Calculated properties

Ga3AlP3Sb(11-20) surface in R3m (7.9 Å film) was studied in sX-LDA (remark: doubtful: it includes the strain energy of another functional's geometry), where its surface energy per unit area equals 0.78 J/m².

Within TM, the (11-20) surface of InAlNSb in P3m1 (7.8 Å film) (remark: doubtful: it includes the strain energy of another functional's geometry) is found to have a surface energy per unit area of 0.28 J/m².